| formula | case | functional | remark | result |
|---|---|---|---|---|
| gas-phase reaction Pd(hfac)2 + NH3 → Pd(NH2)(hfac) + Hhfac | hfac: hexafluoroacetylacetonato | r²SCAN-D4//PBE0-D3(BJ) | not checked against measurements | enthalpy change of the reaction at 298 K 176.8 kJ/mol |
| the gas-phase ligand exchange RuCl4 + AlH3 → RuHCl3 + AlH2Cl | - | r²SCAN-D4//ωB97X-D3(BJ) | not checked against measurements; a ground state's spin is unsure | ΔH of reaction at 298 K -136.9 kJ/mol |
| vapor-phase SiH2 insertion into a bond of MoOCl3 producing MoO(SiH2Cl)Cl2 | - | ωB97M-V//ωB97X-D3(BJ) | this method missed its lab check on transition metals' reaction enthalpies | ΔH of reaction at 298 K -255.9 kJ/mol; Gibbs free energy change for the reaction at 100 °C and 1 bar -197.0 kJ/mol; Gibbs free energy change for the reaction at 200 °C and 1 bar -180.6 kJ/mol; Gibbs free energy change for the reaction at 300 °C and 1 bar -164.2 kJ/mol; Gibbs free energy change for the reaction at 400 °C and 1 bar -147.9 kJ/mol |
| gas-phase reaction Ta(nPr)F4 → TaHF4 + propene | - | ωB97M-V//PBE0-D3(BJ) | not checked against measurements | enthalpy change of the reaction at 298 K 129.3 kJ/mol; Gibbs free energy of reaction at 298 K and 1 bar 81 kJ/mol; Gibbs free energy of reaction at 500 K and 1 bar 46 kJ/mol; Gibbs free energy of reaction at 700 K and 1 bar 12 kJ/mol |